DFT results

Within DFT (r2SCAN), a neutral Y vacancy (site 2 of 3) in Y4As3Te (Pmmm) (32-atom cell) is found to have an electronic density of states near the Fermi level (within about 0.4 eV) of 0.143 states/eV per atom.

Within DFT (LDA), Te substituting for Se (site 5 of 5) in Pt3TiS3Se5 (Cm) (substitution level 1/10) (remark: doubtful: it includes the strain energy of another functional's geometry) is found to have an energy of substitution of 0.32 eV.

Within MACE-MPA-0 (machine-learned potential), the (110) surface of Co2Cu5 (I4/mmm) (8.8 Å film) is found to have a specific surface energy of 1.67 J/m^2.

Within hybrid DFT (HSE06), Ti2NbMo5 (I4/mmm) is found to have an electronic density of states near the Fermi level (within about 0.4 eV) of 0.882 states/eV per atom.

Sn2Sr4PO7 (Cm) (two solute atoms near each other) was studied in SCAN0, where its computed widest band gap in the vicinity of the Fermi level equals 2.206 eV and its computed energy separation between the highest filled and lowest empty states equals 2.206 eV.

ordered Ta2W0.5Mo0.5 (P4/mmm) was studied in HSE12s+SOC, where its computed energy band gap equals 0.00 eV.

cobalt palladium hafnium germanide (CoPd5HfGe4) (Amm2) was studied in PET-OMat-S (machine-learned potential), where its bulk modulus B0 equals 146 GPa.

Within hybrid DFT (HSE06), Ge substituting for Al (9-fold site) in La-Ni-Al compound La3NiAl5 (P31m) (substitution level 1/15) (remark: doubtful: it includes the strain energy of another functional's geometry) is found to have an energy of substitution of -1.00 eV.

Within DFT (PBEsol), the (100) face of iron mercury oxide (FeHgO) (C2/m) (4.3 Å slab) is found to have a specific surface energy of 0.63 J/m^2.

Within r2SCAN+D3(BJ), SnTi2S4Te2 (Cm) is found to have an electronic density of states near the Fermi level (within about 0.4 eV) of 0.264 states/eV per atom, a GH of 18.85 GPa, a Young's modulus (Voigt–Reuss–Hill average) of 46.05 GPa, a frequency of the highest optical mode at Γ in the computed cell of 350.3 cm^-1, an enthalpy of mixing ΔH_mix from the C2/m end members Ti3S4Te2 and Sn3S4Te2 of 47.23 meV atom⁻¹ and an isotropic Poisson ratio (VRH) of 0.222.

Within r2SCAN+D3(BJ)+SOC, a neutral C vacancy (next to 4 Hf and 2 Ti) in hafnium titanium carbide (HfTi2C3) (I4/mmm) (vs. pure elements, 30 atoms/cell) is found to have a defect formation enthalpy ΔHf of 1.16 eV.

Within HLE17, strontium metasilicate (SrSiO3) (Pna2_1) is found to have an effective mass of electrons of 0.55 m_e.

Within r2SCAN+D3(BJ)+SOC, Al2Sc6CO (Fm-3m) is found to have an electronic density of states near the Fermi level (within about 0.4 eV) of 0.446 states/eV per atom.

Within hybrid DFT (HSE06), yttrium manganese selenide (Y2MnSe4) (Fd-3m) is found to have a maximum local spin moment of 4.480 Bohr magnetons.

W substituting for Ir in L10 IrNb (substitution level 1/16) was studied in hybrid DFT (HSE06) (remark: doubtful: it includes the strain energy of another functional's geometry), where its energy of substitution equals 2.01 eV.

ordered Cu2CdSiTe2.5S1.5 (P1) was studied in hybrid DFT (HSE06), where its Te–neighbour distance averaged over the 4 closest atoms equals 2.632 Å.

cesium palladium bromide (CsPdBr3) (C2/c) was studied in DFT (PBEsol), where its computed energy band gap equals 0.94 eV.

Al substituting for B in yttrium rhodium boride (YRh4B4) (P4_2/nmc) (substitution level 1/16) was studied in DFT (r2SCAN), where its electronic density of states near the Fermi level (within about 0.4 eV) equals 0.380 states/eV per atom.

Within PBEsol+D3(BJ), Bi substituting for As in beta-arsenic tritelluride (R-3m) (substitution level 1/14) is found to have an energy of substitution of -0.21 eV.

Within DFT (PBEsol), the (110) surface of IrPtNi3Al5 (P4mm) (4.1 Å film) is found to have an electronic density of states near the Fermi level (within about 0.2 eV) of 0.593 states/eV per atom.

Within N12, Ti2PtPdIn2 (P-6m2) is found to have an electronic density of states near the Fermi level (within about 0.4 eV) of 0.817 states/eV per atom.

ordered Mg0.25Cd0.75Te0.25Se0.75 (R3m) was studied in DSH, where its computed energy band gap equals 2.08 eV.

Within rev-vdW-DF2, a neutral Ga-on-Pt antisite (next to 4 Hf and 8 Pt) in Hf-Pt-Ga compound HfPt6Ga (P4/mmm) (periodic cell with 32 atoms) is found to have an electronic density of states near the Fermi level (within about 0.4 eV) of 0.316 states/eV per atom.

Hf substituting for Mo in wolframite-type magnesium molybdate (substitution level 1/4) was studied in DFT (r2SCAN), where its net spin magnetisation per cell equals 2 Bohr magnetons and its maximum local spin moment equals 0.719 Bohr magnetons.

Co substituting for Ni in Sc-Pd-Ni compound Sc3PdNi2 (P4/mmm) (substitution level 1/8) was studied in DFT (LDA) (remark: doubtful: it includes the strain energy of another functional's geometry), where its energy of substitution equals 0.19 eV.

The (100) face of Ga-Sn-Bi compound GaSnBi (I4mm) (12.0 Å slab) was studied in WC, where its vacuum work function equals 4.02 eV.

Within PET-MAD-S 1.6 (machine-learned potential), Zn substituting for Ag (site 2 of 2) in Mg-Ag-Ga compound Mg4Ag3Ga (P4/mmm) (substitution level 1/12) is found to have an energy of substitution of 0.28 eV.

Ag4SiSe4 (Cm) was studied in DFT (PBEsol), where its lattice parameter a equals 8.943 Å, its unit cell dimension b equals 8.786 Å and its unit-cell edge length c equals 6.560 Å.

Within DFT (PBEsol), Cl substituting for Se in Sc4BiTe2Se (P2/m) (1 in 4) is found to have a lattice parameter a of 7.057 Å, a unit cell dimension b of 4.047 Å, a unit-cell edge length c of 7.070 Å, a mean distance between the dopant and its 6 nearest neighbours of 2.921 Å and an atomic volume change ΔΩ/Ω0 of 0.332 %.

Within DFT (r2SCAN), Zr substituting for Ti in Ti-Al compound TiAl2 (I4_1/amd) (substitution level 1/8) is found to have an energy of substitution of -0.08 eV.

ScRh2Si (I4/mmm) was studied in DFT (r2SCAN), where its lattice parameter a equals 4.148 Å and its unit-cell edge length c equals 6.658 Å.

Experiment gives Ni2Si (Pnma) a band gap of 0 eV (metallic, no gap). Ni2Si (I4/mmm) was studied in hybrid DFT (HSE06), where its computed energy band gap equals 0.00 eV.